Computed values

Task: estimate the GGA-PBEsol result for TaNbWCo9 intermetallic [R3m].
Answer: E_form -0.22 eV atom⁻¹

Task: estimate the revPBE result for ordered Ba0.5Sr0.5TiO3 [R3m].
Answer: E_form -3.11 eV atom⁻¹

Q: What does r²SCAN give for phenacite-type trigermanium tetranitride?
A: The E_form is -0.16 eV atom⁻¹.
Experiment gives Ge3N4 (phase not stated) a formation enthalpy of -15.1 kcal/mol (298 K).

Task: estimate the PET-OMat-S (machine-learned potential) result for silver lithium indium sulfide (Ag6LiInS4) [I222] (remark: doubtful: it relaxed to a cell whose proportions differ from the given one's by over 8%).
Answer: E_form -0.26 eV atom⁻¹

Q: What does rev-vdW-DF2 give for α-stannous sulfide [Pnma]?
A: The E_form is -0.60 eV atom⁻¹.
In the lab, it shows a formation enthalpy of -100 kJ/mol (298 K).

Task: estimate the GGA-PBE result for tetragonal tin difluoride (remark: doubtful: it includes the strain energy of another functional's geometry).
Answer: E_form -2.25 eV atom⁻¹
In the lab, SnF2 (monoclinic, C2/c) shows a formation enthalpy of -649 kJ/mol.

Q: What does SevenNet-l3i5 (machine-learned potential) give for hafnium cobalt silicide (Hf3Co2Si3) [Cmcm]?
A: The E_form is -0.87 eV atom⁻¹.

Q: What does PBEsol+D3(BJ) give for ordered Sn0.5Si0.5O2 [Pmmm]?
A: The E_form is -2.03 eV atom⁻¹.

Q: What does GGA-PBE give for RuB2-type osmium diboride?
A: The E_form is -0.20 eV atom⁻¹.

Task: estimate the PET-MAD-S 1.6 (machine-learned potential) result for WMoP2As2 [Cm].
Answer: E_form -0.29 eV atom⁻¹

Q: What does GGA-PBE give for ordered NiGe0.5Si0.5 [Pmn2_1]?
A: The E_form is -0.40 eV atom⁻¹.

Q: What does GGA-PBE give for CdPbCs2Br3Cl3 [Pmmm] (remark: doubtful: it includes the strain energy of another functional's geometry)?
A: The E_form is -1.45 eV atom⁻¹.

Q: What does DFT-LDA give for ordered Zr0.5Ti0.5Si [Pmn2_1] (remark: doubtful: it includes the strain energy of another functional's geometry)?
A: The E_form is -0.91 eV atom⁻¹.

Task: estimate the GGA-PBE result for CaSn intermetallic [Cmcm].
Answer: E_form -0.65 eV atom⁻¹
Experiment gives it a formation enthalpy of -38 kcal/mol, or -0.824 eV/atom (298 K).

Q: What does r2SCAN+rVV10 give for rock-salt lead monotelluride (remark: doubtful: it includes the strain energy of another functional's geometry)?
A: The E_form is -0.50 eV atom⁻¹.
In the lab, PbTe (Fm-3m) shows a formation enthalpy of -70.7 kJ/mol (298 K).

Task: estimate the DFT-LDA result for L12 Fe3Ga [Pm-3m].
Answer: E_form -0.12 eV atom⁻¹